{"formula": "threefold-coordinated Si atom bonded to two Si and one O, close to the SiO2/Si(001) interface", "case": "1.2 Å into the Si from interface 1, total charge +1, reaction: Si-H + H in a bond of the channel → bare Si + H2", "xc": "HISS + transition-state theory with a kT/h prefactor", "remark": "one path at one site in one model; the same calculation in HSE06 missed its lab check", "log10 of the zero-point-corrected reverse rate per second (at 125 °C)": 2.3, "log10 of the zero-point-corrected reverse rate per second (at 400 °C)": 6.9}
{"formula": "an extra Ti atom in amorphous In2O3", "case": "Fermi level at mid-gap", "xc": "DFT (r2SCAN)", "remark": "not checked against measurements; a learned potential made the glass; the cell was lower at charge +3, which isn't counted", "most stable charge state [e]": 4}
{"formula": "gallium arsenide (GaAs)", "sg": "No. 216", "case": "Ti_Ga at the Ga core of the Lomer edge dislocation, Burgers vector 1/2⟨110⟩, line along ⟨110⟩, glide plane (001), core structure: 5/7 ring, one defect per 16.0 Å of line", "xc": "DFT (r2SCAN)", "remark": "the crystal between the cell's cores is strongly sheared", "distance from Ti to its nearest atom (at the core, charge 0) [Å]": 2.52, "Löwdin charge of Ti (at the core, charge 0) [e]": 0.94, "Hirshfeld moment of Ti (at the core, charge 0) [μB]": 0.95, "distance of its best site from the core's centre (charge 0) [Å]": 2.7, "excess Voronoi volume of its best site in the clean core (charge 0) [%]": 10.4}
{"formula": "sodium chloride (NaCl)", "sg": "No. 225", "case": "in shear on (110) along [1-10], other stresses relaxed", "xc": "DFT (r2SCAN)", "remark": "past the first instability in r2SCAN", "true shear stress (at 14.9% shear strain) [GPa]": 2.76, "true shear stress (at 15.8% shear strain) [GPa]": 2.82, "true shear stress (at 16.6% shear strain) [GPa]": 2.88, "true shear stress (at 17.5% shear strain) [GPa]": 2.93, "true shear stress (at 18.4% shear strain) [GPa]": 2.98, "true shear stress (at 19.2% shear strain) [GPa]": 3.02}
{"formula": "bare, unpassivated (001) surface of the monoclinic polymorph of ZrO2", "case": "surface Zr atom (bonded to 4 O, and to 2 O of the adsorbate; 0.8 Å below the adsorbate-free surface's top heavy atom) beside reacted acetylacetone (enol) (split into C5H7O2 (on Zr) and H (on O)), coverage 0.93 per nm²", "xc": "r2SCAN+rVV10", "remark": "the surface is metastable, as it has a lower form; other products may be lower", "shortest bond length Zr-O [Å]": 1.93, "longest bond length Zr-O [Å]": 2.21, "shortest bond length Zr-O (to the adsorbate) [Å]": 2.17, "longest bond length Zr-O (to the adsorbate) [Å]": 2.23}
{"formula": "amorphous In-Ga oxide (In:Ga = 2:1)", "case": "O atom (bonded to 1 In and 2 Ga; 2.72 Å from the defect) at interstitial H (charge +1; as a hydroxyl; nearest metals Ga at 2.4 Å, Ga at 2.4 Å, Ga at 2.4 Å, In at 2.8 Å and In at 2.9 Å)", "xc": "LAK on r2SCAN geometries", "remark": "such values missed their lab check; a learned potential made the glass", "quadrupole coupling C_Q of ¹⁷O [MHz]": 5.15}
{"formula": "interstitial N at the coincidence interface of tetragonal MoSi2(110) with TiN(001)", "case": "one solute atom per 1.06 nm², matched at 6:12 surface cells, rotated by 1.7°, TiN strained by 2.7% and -3.8%", "xc": "DFT (PBEsol)", "remark": "the same calculation in r2SCAN missed its lab check; an idealized interface, with no sites tried inside the TiN", "Rice-Wang change in the work of separation per solute atom (negative if embrittling) (solute on the MoSi2 fracture surface) [eV]": -0.67}
{"formula": "reactant complex of the gas-phase ligand exchange Ir(EtCp)(cod) + AlH3 → IrH(cod) + AlH2(EtCp)", "case": "singlet; cod: 1,5-cyclooctadiene", "xc": "PBE0-D3(BJ)//ωB97X-D3(BJ)", "remark": "not checked against measurements", "enthalpy at 298 K relative to the separated reactants [kJ/mol]": -67.2}